Calculated properties

TbPt4In (space group F-43m, cubic), (110) face, terminated by a half-occupied layer of Pt, with TbPt2In beneath / r2SCAN / surface energy 1.4 J/m2
bixbyite yttrium(III) oxide, migration of the Pd interstitial, charge state +2, unpaired electrons: 2 / r2SCAN (remark: If the spin changes on the way, to 0 unpaired electrons, the barrier in r2SCAN could be as low as 1.27 eV; If the spin changes on the way, to 0 unpaired electrons, the barrier in HSE06 could be as low as 1.28 eV) / migration barrier (in all three dimensions) 1.82 eV
Ca2Ir2In (space group Immm, orthorhombic), (101) face, terminated by a half-occupied layer of In, with Ca beneath / r2SCAN / surface energy 1.2 J/m2
Sr2Hf3O8 (space group C2/m), N on O's site, site 4i at 0.1 0 0.41 / HSE06 / transition level above valence band (+3/+2) 0.41 eV / transition level below conduction band (+3/+2) 5.55 eV / transition level above valence band (+2/0) 1.40 eV / transition level below conduction band (+2/0) 4.55 eV / transition level above valence band (0/-1) 2.09 eV / transition level below conduction band (0/-1) 3.86 eV
BaZnTe2O7 (space group Ama2, orthorhombic), V_Zn^0, Zn-rich / r2SCAN / formation energy 6.6 eV
brannerite-type zinc metavanadate (space group C2/m, monoclinic), Ho_Zn / r2SCAN with HSE06 band edges (remark: further charges may be stable) / zero phonon line (hole capture at charge 0) 2.77 eV / relaxation energy (hole capture at charge 0) 0.52 eV / mean phonon energy (hole capture at charge 0) 85 meV / classical barrier to nonradiative capture (hole capture at charge 0) 2.46 eV / emission peak if radiative (hole capture at charge 0) 2.26 eV / emission width at 300 K (hole capture at charge 0) 0.51 eV
ordered Cd0.25Zn0.75Se (space group P-43m, cubic), Se_Cd, defect formation energy minimized over growth conditions / r2SCAN with HSE06 band edges (remark: further charges may be stable) / formation energy with Fermi level at valence band top (charge +2) 0.72 eV / formation energy with Fermi level at valence band top (charge +1) 1.01 eV / formation energy with Fermi level at valence band top (charge 0) 1.67 eV / formation energy with Fermi level at valence band top (charge -1) 3.52 eV / formation energy with Fermi level at valence band top (charge -2) 5.26 eV
Mg3(TeO3)2Cl2 (space group C2/m, monoclinic) / r2SCAN+rVV10 / layer electron affinity 2.28 eV / layer thickness between outermost nuclei 4.70 Å / layer spacing in the crystal 7.22 Å / shortest contact between layers 3.52 Å
Dy2CuGe6 (space group Amm2, orthorhombic), (001) face, terminated by 2 Ge, with Dy beneath / r2SCAN / work function 5.2 eV
AgCuGa2Se4 (space group I-4), (110) surface, ending in AgGaSe2 over Se, from the bulk band edges / HSE06 / ionization energy 5.8 eV
Sr2MnZrO6 (space group Fm-3m, cubic), (311) face, terminated by SrO2 (out of SrO3), with Zr beneath, from the bulk band edges / HSE06 / electron affinity 3.1 eV
2H-tungsten disulphide (space group P63/mmc, hexagonal), Ta_W / r2SCAN+rVV10 with HSE06 band edges / transition level above valence band (0/-1) 0.09 eV / transition level below conduction band (0/-1) 1.48 eV
La0.125Y0.875VO3 (space group Pnma, orthorhombic), randomly mixed alloy / r2SCAN+U / mixing energy 8.4 meV/atom / interaction parameter 0.384 eV per shared site / net spin moment 0.40 μB/atom / density 5.64 g/cm³ / volume above Vegard's law 0.2 %
wurtzite beryllia, migration of the Ti interstitial, charge state +2, unpaired electrons: 2 / HSE06 / migration barrier (within the (0 0 1) plane) 1.11 eV
SrAgAsO4 (space group Cmcm, orthorhombic), Si_As / r2SCAN with HSE06 band edges (remark: further charges may be stable) / transition level above valence band (0/-1) 1.17 eV / transition level below conduction band (0/-1) 1.95 eV
monoclinic hafnium dioxide (space group P21/c, monoclinic), Sr_Hf-Ti_Hf pair / HSE06 (remark: shallow levels aren't counted) / lowest stable charge -3 e
Ba2InSbSe5 (space group Cmc21, orthorhombic), K_Ba, under growth conditions most conducive to the defect, on the 4a site at (0, 0.13, 0.38) / r2SCAN+rVV10 with HSE06 band edges (remark: By its imaginary polar vibration the perfect crystal would distort at 0 K, and these numbers are for the undistorted form) / formation energy with Fermi level in mid gap -0.15 eV
AsTe2 (space group C2/m, monoclinic) / HSE06 / calculated layer band gap 0.93 eV
filled β-Mn-type Mo3Pd2N, Si in dilute solid solution / r2SCAN (remark: it replaces Pd) / heat of solution at saturation 0.35 eV / change of volume -1.3 Å³ per solute atom
Ag2InGaTe4 (space group I-4), Ag on In's site / r2SCAN+rVV10 with HSE06 band edges (remark: further charges may be stable) / transition level above valence band (-1/-2) 0.46 eV / transition level below conduction band (-1/-2) 0.67 eV
Hg3CdS4 (space group I-42m), Cd vacancy / r2SCAN+rVV10 with HSE06 band edges (remark: further charges may be stable) / zero phonon line (hole capture at charge +3) 0.52 eV / relaxation energy (hole capture at charge +3) 0.97 eV
Ni5O6 (space group C2/m, monoclinic), (110) face, O-terminated, with Ni beneath, from the bulk band edges / r2SCAN / electron affinity 5.4 eV
Ba5Pt2O9 (space group P321, trigonal), small electron polaron / r2SCAN / trapping energy 1.12 eV / level below conduction band 2.26 eV / distortion energy 1.14 eV
La2O2(SO4) (lanthanum oxysulphate) (space group C2/c, monoclinic), Ca_La / r2SCAN with HSE06 band edges (remark: further charges may be stable) / unpaired electrons (charge +2) 1 / unpaired electrons (charge +1) 0.00 / unpaired electrons (charge -1) 0.00